Computed values

Task: estimate the rev-vdW-DF2//r²SCAN+rVV10 result for the etch step (*O)2SiCl2 + HF(g) → (*O)SiCl2F + *OH (HF breaking the Si-O back bond) on low-quartz SiO2 (0001) surface covered with geminal silanols at 9.7 OH groups per nm² (periodic slab with a lateral area of 1.44 nm²) (remark: r2SCAN+rVV10 missed its lab check on barriers).
Answer: energy barrier from the adsorbed reactants to the transition state 1.46 eV, energy of the transition state with respect to the infinitely separated reactants 1.02 eV and reverse activation barrier 0.93 eV

Task: estimate the HSE06-D3(BJ)//r²SCAN+rVV10 result for the etch step CH3F(g) → CH3 (on 1 Si) + F (on 1 Si) (CH3F breaking its C-F bond) on dimer-reconstructed clean (100) surface of silicon, p(2×2) with buckled dimers (lateral cell area of 1.18 nm²) (remark: not checked against measurements).
Answer: intrinsic activation energy (relative to the adsorbed reactant) 0.25 eV, E_TS − E_separated reactants -0.15 eV, reverse activation barrier, E_a,rev 3.45 eV and maximum energy climb along the reaction path, from any state to a later one 0.25 eV

Q: What does RPBE//r²SCAN+rVV10 give for the etch step *MoO2 + *O → MoO3(g) (the Mo is an adatom, and takes O from the terrace) on Mo(110) with 0.9 O per nm² on its terrace (1.12 nm² cell) (remark: not checked against measurements; its electronic state is in doubt)?
A: The reaction barrier is 1.02 eV, the E_a,reverse relative to an intermediate is 0.52 eV and the effective barrier including desorption, defined as the largest rise from any state to a later state is 5.08 eV.

Q: What does rev-vdW-DF2//r²SCAN+rVV10 give for the reaction Ga (adatom) + In (top layer) → Ga (top layer) + In (adatom) (an adatom's exchange into the top layer) on clean InP(110) surface (1.47 nm² slab cell) (remark: not checked against measurements)?
A: The energy barrier is 1.02 eV and the barrier for the reverse reaction is 1.45 eV.